First-principles data

compound; space group; case; theory; remark; work function φ [eV]
Zr₃RuRh₂ (10-10); P-3m1; d_slab = 11.9 Å; PBEsol; -; 3.8
In₅Se (010); Cm; d_slab = 7.7 Å; LDA; doubtful: the cells may differ in a second way, such as a distortion that only some of them made, so their differences needn't come from the stated change; 4.2
GdCrO₄ (110); I4₁/amd; d_slab = 7.6 Å; PBEsol; -; 4.6
V₄AgGaC₂ (11-20); P-6m2; d_slab = 7.2 Å; r²SCAN; -; 3.8